We ran a search for hops corrected in HSE06 (with a learned potential, which alone relaxed some or all structures) on TiGeO4 (Cmmm) (ion: Cu, by: interstitial, directions: 1) (remark: here with no correction for the supercell's size) and found that its HSE06-calculated migration energy E_m of Cu_i along the easiest route is 0.191 eV.
We ran a search for hops corrected in HSE06 (with a learned potential, which alone relaxed some or all structures) on BaCd2V2O8 (I41/acd) and found that its HSE06-calculated migration energy E_m of Cu_i along the easiest route is 0.538 eV.
We ran HSE06 (on a learned potential's structures, which DFT didn't relax again where its forces were small, with any size correction from that potential's own relaxations, and in HSE06's lattice) on high-temperature clinopyroxene LiCrSi2O6 and found that its HSE06-calculated migration energy E_m of Cu_i along the easiest route is 0.789 eV.
When double perovskite strontium nickel molybdate (I4/m) is calculated with a search for hops corrected in HSE06 (with a learned potential, which alone relaxed some or all structures) (remark: here with no correction for the supercell's size), the HSE06-calculated migration energy E_m of Cu_i along the easiest route is 0.625 eV.
When praseodymium stannate pyrochlore is calculated with HSE06 (on a learned potential's structures, which DFT didn't relax again where its forces were small, with any size correction from that potential's own relaxations, and in HSE06's lattice), the HSE06-calculated migration energy E_m of Cu_i along the easiest route is 1.725 eV.
When NaGeSbO5 (C2/c) is calculated with HSE06 (on a learned potential's structures, which DFT didn't relax again where its forces were small, with any size correction from that potential's own relaxations, and in HSE06's lattice), the HSE06-calculated migration energy E_m of Cu_i along the easiest route is 0.479 eV.
We ran HSE06 (on a learned potential's structures, which DFT didn't relax again where its forces were small, with any size correction from that potential's own relaxations, and in HSE06's lattice) on Zn2VO4 (zinc vanadium oxide) (Imma) and found that its HSE06-calculated migration energy E_m of Cu_i along the easiest route is 0.4 eV.
When Ba3Fe3NbSi2O14 (P321) is calculated with HSE06 (on a learned potential's structures, which DFT didn't relax again where its forces were small, with any size correction from that potential's own relaxations, and in HSE06's lattice) (remark: here with no correction for the supercell's size), the HSE06-calculated migration energy E_m of Cu_i along the easiest route is 0.25 eV.